DFT results

DFT (r2SCAN) run on Na₂PtS₂ (Immm), (010) facet, 9.9 Å slab finished: conduction band minimum below the vacuum level = 4.8 eV
AM05 run on CsMgInAs₂ (C2/m), (010) facet, 4.4 Å slab finished: conduction band minimum below the vacuum level = 2.5 eV